DFT results

Calculations on VPd3Cu2 [P4/mmm] with r2SCAN yield a dNN(Pd–Cu) of 2.59 angstrom and a dNN(V–Pd) of 2.69 angstrom.
With r2SCAN, we obtain for orthorhombic AlCa [Pmmn, no. 59] a theoretical density of 2.13 g/cm^3.